glassy ITO (Sn:In = 79:21)
functional: r2SCAN with HSE06's shift
remark: a learned potential made the glass
calculated Tauc optical gap: 2.13 eV
n(633 nm): 2.102

amorphous Ti75Ta15Al10 oxide
functional: r2SCAN with HSE06's shift
remark: a learned potential made the glass
calculated Tauc optical gap: 4.11 eV
n(633 nm): 2.336

glassy Ta26.3Hf2.6O71.1
functional: r2SCAN with HSE06's shift
remark: a learned potential made the glass
calculated Tauc optical gap: 4.67 eV
n(633 nm): 2.129

glassy Hf27.5Y11.8O36.4N24.3
functional: r2SCAN with HSE06's shift
remark: a learned potential made the glass
calculated Tauc optical gap: 3.48 eV
n(633 nm): 2.349

glassy Si21.6Ca11.2Y10.4O30.1N26.7
functional: r2SCAN with HSE06's shift
remark: a learned potential made the glass
calculated Tauc optical gap: 4.31 eV
n(633 nm): 1.937

glassy Hf18.2Lu10.2La8O63.6
functional: r2SCAN with HSE06's shift
remark: a learned potential made the glass
calculated Tauc optical gap: 5.48 eV
n(633 nm): 2.047

glassy germanium-tellurium-selenium-sulfur (29 at.% Ge, 41 at.% Te, 7 at.% Se and 23 at.% S)
functional: r2SCAN with HSE06's shift
remark: a learned potential made the glass; this method failed a lab check: Tauc gap, between like materials
calculated Tauc optical gap: 0.825 eV

glassy Hf29.7Si3.7O66.7
functional: r2SCAN with HSE06's shift
remark: a learned potential made the glass
calculated Tauc optical gap: 5.51 eV
n(633 nm): 2.034

glassy Si18.2Al12Y6.2O63.6
functional: r2SCAN with HSE06's shift
remark: a learned potential made the glass
calculated Tauc optical gap: 6.45 eV
n(633 nm): 1.618

amorphous Ti80Ta20 oxide
functional: r2SCAN with HSE06's shift
remark: a learned potential made the glass
calculated Tauc optical gap: 4.03 eV
n(633 nm): 2.387

glassy Ta19.5Ba10.6Nb3O66.9
functional: r2SCAN with HSE06's shift
remark: a learned potential made the glass
calculated Tauc optical gap: 4.89 eV
n(633 nm): 1.937

glassy germanium-antimony-selenium (7 at.% Ge, 12 at.% Sb and 81 at.% Se)
functional: r2SCAN with HSE06's shift
remark: a learned potential made the glass; this method failed a lab check: Tauc gap, between like materials
calculated Tauc optical gap: 1.52 eV

glassy HZO (Zr:Hf = 89:11)
functional: r2SCAN with HSE06's shift
remark: a learned potential made the glass
calculated Tauc optical gap: 5.02 eV
n(633 nm): 2.196

amorphous Hf48Zr31Al21 oxynitride with 7% N
functional: r2SCAN with HSE06's shift
remark: a learned potential made the glass
calculated Tauc optical gap: 4.30 eV
n(633 nm): 2.128

glassy indium-antimony-selenium (19 at.% In, 27 at.% Sb and 54 at.% Se)
functional: r2SCAN with HSE06's shift
remark: a learned potential made the glass; this method failed a lab check: Tauc gap, between like materials
calculated Tauc optical gap: 0.894 eV

glassy germanium-antimony-selenium (23 at.% Ge, 23 at.% Sb and 54 at.% Se)
functional: r2SCAN with HSE06's shift
remark: a learned potential made the glass; this method failed a lab check: Tauc gap, between like materials
calculated Tauc optical gap: 1.10 eV

amorphous Ta55Hf29Zr16 oxide
functional: r2SCAN with HSE06's shift
remark: a learned potential made the glass
calculated Tauc optical gap: 4.73 eV
n(633 nm): 2.140

glassy Al15.8La14.1Hf12.8O30.3N26.9
functional: r2SCAN with HSE06's shift
remark: a learned potential made the glass
calculated Tauc optical gap: 3.51 eV
n(633 nm): 2.232

glassy Zr15.8La7.9Al7.2Hf5O64.2
functional: r2SCAN with HSE06's shift
remark: a learned potential made the glass
calculated Tauc optical gap: 5.34 eV
n(633 nm): 2.050

glassy germanium-silicon-arsenic-selenium (9 at.% Ge, 29 at.% Si, 27 at.% As and 35 at.% Se)
functional: r2SCAN with HSE06's shift
remark: a learned potential made the glass; this method failed a lab check: Tauc gap, between like materials
calculated Tauc optical gap: 1.47 eV

amorphous Si94Ba6 oxide
functional: r2SCAN with HSE06's shift
remark: a learned potential made the glass
calculated Tauc optical gap: 7.07 eV
n(633 nm): 1.504

glassy Sn22.1Al13.5O64.4
functional: r2SCAN with HSE06's shift
remark: a learned potential made the glass
calculated Tauc optical gap: 2.78 eV
n(633 nm): 1.954

glassy Al20.7Si8.6Nb6.4O64.3
functional: r2SCAN with HSE06's shift
remark: a learned potential made the glass
calculated Tauc optical gap: 4.72 eV
n(633 nm): 1.738

amorphous Ge32As24Te44
functional: r2SCAN with HSE06's shift
remark: a learned potential made the glass; this method failed a lab check: Tauc gap, between like materials
calculated Tauc optical gap: 0.524 eV